{"formula": "rhombohedral Zn3Al(11-20) slab", "sg": "R-3m", "case": "8.4 Å film", "xc": "TM", "remark": "doubtful: it includes the strain energy of another functional's geometry", "surface energy [J/m²]": 1.17}
{"formula": "hexagonal Ta2N(10-11) slab", "sg": "P-31m", "case": "13.4 Å film", "xc": "DFT-PBEsol", "surface energy [J/m²]": 3.18}
{"formula": "TiNbAlN", "sg": "P-6m2", "case": "(11-20) surface, 4.5 Å film", "xc": "SevenNet-l3i5 (machine-learned potential)", "surface energy [J/m²]": 1.92}
{"formula": "tetragonal VSnO4(110) slab", "sg": "I41md", "case": "13.9 Å film", "xc": "BEEF-vdW", "remark": "doubtful: it includes the strain energy of another functional's geometry", "surface energy [J/m²]": 0.68}
{"formula": "monoclinic SrIn2I4(100) slab", "sg": "C2/m", "case": "18.2 Å film", "xc": "WC", "remark": "doubtful: it includes the strain energy of another functional's geometry", "surface energy [J/m²]": 0.04}
{"formula": "tetragonal Y5SnSe4(100) slab", "sg": "I4/m", "case": "13.7 Å film", "xc": "HISS", "remark": "doubtful: it includes the strain energy of another functional's geometry", "surface energy [J/m²]": 0.80}
{"formula": "hexagonal Ti4GaC2As(11-20) slab", "sg": "P-6m2", "case": "4.6 Å film", "xc": "DFT-r2SCAN", "surface energy [J/m²]": 2.27}
{"formula": "Nb2PdAl3", "sg": "P63/mmc", "case": "(10-10) surface, 13.5 Å film", "xc": "DFT-PBEsol", "surface energy [J/m²]": 2.21}
{"formula": "Sr2Sn3O8", "sg": "C2/m", "case": "(110) surface, 16.7 Å film", "xc": "r²SCAN+D3(BJ)-ATM", "remark": "doubtful: it includes the strain energy of another functional's geometry", "surface energy [J/m²]": 1.20}
{"formula": "tetragonal Sr5AgZn4(101) slab", "sg": "P4/mmm", "case": "11.2 Å film", "xc": "DFT-HSE06", "remark": "doubtful: it includes the strain energy of another functional's geometry", "surface energy [J/m²]": 0.68}
{"formula": "tetragonal YAu2Al2(100) slab", "sg": "I4/mmm", "case": "8.2 Å film", "xc": "TM", "remark": "doubtful: it includes the strain energy of another functional's geometry", "surface energy [J/m²]": 1.56}
{"formula": "BaCa3Se4", "sg": "P4/mmm", "case": "(110) surface, 15.3 Å film", "xc": "rev-vdW-DF2", "remark": "doubtful: it includes the strain energy of another functional's geometry", "surface energy [J/m²]": 0.39}